DFT results

Compound; Case; Method; Remark; Result
MoBr₄* dissociation to MoBr₃* + Br* at the (321) surface of molybdenum; -; harmonic transition-state theory on r2SCAN+rVV10//rev-vdW-DF2; "the same calculation in rev-vdW-DF2 missed its lab check on barriers; it probably has a faster way to split; further bonds break past the saddle"; "log10 of the forward rate coefficient in s⁻¹ at 200 °C 12.2; log10 of the forward rate coefficient in s⁻¹ at 300 °C 12.2; log10 of the forward rate coefficient in s⁻¹ at 400 °C 12.3; base-10 logarithm of the per-site reverse rate constant in s⁻¹ at 300 °C and unit coverages 9.7; log₁₀ of the surface reaction probability per collision from the gas phase at 300 °C 0.0"
H₂* + Br* → HBr* + H* on an N/Ti-terminated TiN(100) slab; -; harmonic transition-state theory on r2SCAN+rVV10//rev-vdW-DF2; "the same calculation in rev-vdW-DF2 missed its lab check on barriers; freeing the products takes more than this barrier; a reactant or product has no intact minimum"; "log10 of the forward reaction rate per site in s⁻¹ at unit coverages and 200 °C -8.2; log10 of the forward reaction rate per site in s⁻¹ at unit coverages and 300 °C -4.6; log10 of the forward reaction rate per site in s⁻¹ at unit coverages and 400 °C -2.1"
CH₃NC(CH₃)NCH₂* dissociation to CH₃NC(CH₃)NCH* + H* at the (101̄1) surface of ruthenium; -; harmonic transition-state theory on r2SCAN+rVV10//rev-vdW-DF2; the same calculation in rev-vdW-DF2 missed its lab check on barriers; "log10 of the forward rate coefficient in s⁻¹ at 200 °C 11.0; log10 of the forward rate coefficient in s⁻¹ at 300 °C 11.3; log10 of the forward rate coefficient in s⁻¹ at 400 °C 11.6; base-10 logarithm of the per-site reverse rate constant in s⁻¹ at 300 °C and unit coverages 5.5; log₁₀ of the surface reaction probability per collision from the gas phase at 300 °C 0.0"
reaction between RuCl₂(CO)₃ and SiCl₃ adsorbates giving surface-bound RuCl(CO)₃ and SiCl₄ on the (110) face of CsCl-type RuSi terminated by both ruthenium and silicon; -; harmonic transition-state theory on optB88-vdW//rev-vdW-DF2; "the same calculation in rev-vdW-DF2 missed its lab check on barriers; only an estimate, as no saddle converged; further bonds break past the saddle"; "log10 of the forward reaction rate per site in s⁻¹ at unit coverages and 200 °C 4.5; log10 of the forward reaction rate per site in s⁻¹ at unit coverages and 300 °C 6.1; log10 of the forward reaction rate per site in s⁻¹ at unit coverages and 400 °C 7.3; base-10 logarithm of the per-site reverse rate constant in s⁻¹ at 300 °C and unit coverages 13.1"
reaction Hhfac* → hfac* + H* on Ir(111); Hhfac: hexafluoroacetylacetone (enol), hfac: hexafluoroacetylacetonate; harmonic transition-state theory on rev-vdW-DF2; this method missed its lab check on barriers; "log10 of the forward rate coefficient in s⁻¹ at 200 °C 7.6; log10 of the forward rate coefficient in s⁻¹ at 300 °C 8.6; log10 of the forward rate coefficient in s⁻¹ at 400 °C 9.4; base-10 logarithm of the per-site reverse rate constant in s⁻¹ at 300 °C and unit coverages 7.5; log₁₀ of the surface reaction probability per collision from the gas phase at 300 °C 0.0"
elementary step RuCl₂(CO)₃* + * → RuCl₂(CO)₂* + CO* on Al-terminated RuAl(100); -; harmonic transition-state theory on RPBE//rev-vdW-DF2; it probably has a faster way to split; "log10 of the forward rate coefficient in s⁻¹ at 200 °C 0.4; log10 of the forward rate coefficient in s⁻¹ at 300 °C 2.4; log10 of the forward rate coefficient in s⁻¹ at 400 °C 3.7; base-10 logarithm of the per-site reverse rate constant in s⁻¹ at 300 °C and unit coverages 3.5; log₁₀ of the surface reaction probability per collision from the gas phase at 300 °C 0.0"
CHNH* dissociation to HCN* + H* at the (111) surface of rhodium; -; harmonic transition-state theory on r2SCAN+rVV10//rev-vdW-DF2; "the same calculation in rev-vdW-DF2 missed its lab check on barriers; the slab's lower magnetic state isn't used"; "log10 of the forward rate coefficient in s⁻¹ at 200 °C 2.5; log10 of the forward rate coefficient in s⁻¹ at 300 °C 4.4; log10 of the forward rate coefficient in s⁻¹ at 400 °C 5.8; base-10 logarithm of the per-site reverse rate constant in s⁻¹ at 300 °C and unit coverages 4.1"
elementary step CH₃CCHC(CH₂)O* + * → CH₃CCHCCH₂* + O* on θ-CuAl₂(001) with Al termination; -; harmonic transition-state theory on rev-vdW-DF2; this method missed its lab check on barriers; "log10 of the forward rate coefficient in s⁻¹ at 200 °C 3.7; log10 of the forward rate coefficient in s⁻¹ at 300 °C 5.5; log10 of the forward rate coefficient in s⁻¹ at 400 °C 6.8; base-10 logarithm of the per-site reverse rate constant in s⁻¹ at 300 °C and unit coverages -6.4"
decomposition of surface-bound Ni(CH₂CCH₂) to Ni* and CH₂CCH₂* on Si-terminated NiSi₂ (111); -; harmonic transition-state theory on RPBE//rev-vdW-DF2; the saddle has no imaginary mode on a rigid slab; "log10 of the forward rate coefficient in s⁻¹ at 200 °C 11.4; log10 of the forward rate coefficient in s⁻¹ at 300 °C 11.6; log10 of the forward rate coefficient in s⁻¹ at 400 °C 11.8; base-10 logarithm of the per-site reverse rate constant in s⁻¹ at 300 °C and unit coverages 9.5"
dissociation of adsorbed SiBr₃Cl into SiBr₂Cl* and Br* on Si-terminated NbSi₂(101̄2); -; harmonic transition-state theory on r2SCAN+rVV10//rev-vdW-DF2; the same calculation in rev-vdW-DF2 missed its lab check on barriers; "log10 of the forward rate coefficient in s⁻¹ at 200 °C 8.8; log10 of the forward rate coefficient in s⁻¹ at 300 °C 9.5; log10 of the forward rate coefficient in s⁻¹ at 400 °C 9.9; base-10 logarithm of the per-site reverse rate constant in s⁻¹ at 300 °C and unit coverages -3.4; log₁₀ of the surface reaction probability per collision from the gas phase at 300 °C -3.5"
dissociation of adsorbed Ta(CH₃)₃Cl into Ta(CH₃)₃* and Cl* on Si-terminated TaSi₂(101̄2); -; harmonic transition-state theory on r2SCAN+rVV10//rev-vdW-DF2; the same calculation in rev-vdW-DF2 missed its lab check on barriers; "log10 of the forward rate coefficient in s⁻¹ at 200 °C 8.1; log10 of the forward rate coefficient in s⁻¹ at 300 °C 8.7; log10 of the forward rate coefficient in s⁻¹ at 400 °C 9.1"
SiIOCH(CH₂N(CH₃)₂)(CH₃)* → SiOCH(CH₂N(CH₃)₂)(CH₃)* + I* on the Ni/Si-terminated NiSi(111) surface; -; harmonic transition-state theory on r2SCAN+rVV10//rev-vdW-DF2; the same calculation in rev-vdW-DF2 missed its lab check on barriers; "log10 of the forward rate coefficient in s⁻¹ at 200 °C 12.0; log10 of the forward rate coefficient in s⁻¹ at 300 °C 12.0; log10 of the forward rate coefficient in s⁻¹ at 400 °C 12.1; base-10 logarithm of the per-site reverse rate constant in s⁻¹ at 300 °C and unit coverages 0.7"
the reaction CH2* → CH* + H* on W(110); -; harmonic transition-state theory on RPBE//rev-vdW-DF2; -; "log10 of the forward rate coefficient in s⁻¹ at 200 °C 12.2; log10 of the forward rate coefficient in s⁻¹ at 300 °C 12.3; log10 of the forward rate coefficient in s⁻¹ at 400 °C 12.5; base-10 logarithm of the per-site reverse rate constant in s⁻¹ at 300 °C and unit coverages 3.8"
the reaction cyclo[C(CH2CH3)CH2CH2CHCH]* → EtCpH* + H* on Ni(111); EtCpH: 1-ethylcyclopentadiene; harmonic transition-state theory on rev-vdW-DF2; this method missed its lab check on barriers; "log10 of the forward rate coefficient in s⁻¹ at 200 °C 10.3; log10 of the forward rate coefficient in s⁻¹ at 300 °C 10.7; log10 of the forward rate coefficient in s⁻¹ at 400 °C 11.0; base-10 logarithm of the per-site reverse rate constant in s⁻¹ at 300 °C and unit coverages 7.5"
the reaction SiF* → F* + Si* on Si-terminated tetragonal MoSi2(112); -; harmonic transition-state theory on optB88-vdW//rev-vdW-DF2; "the same calculation in rev-vdW-DF2 missed its lab check on barriers; the surface itself rearranges"; "log10 of the forward rate coefficient in s⁻¹ at 200 °C 6.4; log10 of the forward rate coefficient in s⁻¹ at 300 °C 7.5; log10 of the forward rate coefficient in s⁻¹ at 400 °C 8.3; base-10 logarithm of the per-site reverse rate constant in s⁻¹ at 300 °C and unit coverages 1.7"
the reaction CH3CH(CH3)NC(CH3)NC(CH2)CH3* + O* → CH3CH(CH3)NC(CH3)NC(CH2)CH2* + OH* on Cu(111); -; harmonic transition-state theory on RPBE//rev-vdW-DF2; -; "log10 of the forward reaction rate per site in s⁻¹ at unit coverages and 200 °C 9.3; log10 of the forward reaction rate per site in s⁻¹ at unit coverages and 300 °C 9.8; log10 of the forward reaction rate per site in s⁻¹ at unit coverages and 400 °C 10.1; base-10 logarithm of the per-site reverse rate constant in s⁻¹ at 300 °C and unit coverages 9.4"
the reaction Al(C2H5)Cl2* → AlCl2* + C2H5* on Al/Sc-terminated Al3Sc(111); -; harmonic transition-state theory on r2SCAN+rVV10//rev-vdW-DF2; the same calculation in rev-vdW-DF2 missed its lab check on barriers; "log10 of the forward rate coefficient in s⁻¹ at 200 °C 3.9; log10 of the forward rate coefficient in s⁻¹ at 300 °C 5.3; log10 of the forward rate coefficient in s⁻¹ at 400 °C 6.3; base-10 logarithm of the per-site reverse rate constant in s⁻¹ at 300 °C and unit coverages 6.6; log₁₀ of the surface reaction probability per collision from the gas phase at 300 °C 0.0"
bond-breaking step that turns adsorbed Al(CH₃)F₂ into adsorbed Al(CH₃)F plus fluorine adatom on Al/Co-terminated CoAl(110); -; harmonic transition-state theory on r2SCAN+rVV10//rev-vdW-DF2; "the same calculation in rev-vdW-DF2 missed its lab check on barriers; the slab's lower magnetic state isn't used"; "log10 of the forward rate coefficient in s⁻¹ at 200 °C 8.2; log10 of the forward rate coefficient in s⁻¹ at 300 °C 9.1; log10 of the forward rate coefficient in s⁻¹ at 400 °C 9.7; base-10 logarithm of the per-site reverse rate constant in s⁻¹ at 300 °C and unit coverages 12.2; log₁₀ of the surface reaction probability per collision from the gas phase at 300 °C 0.0"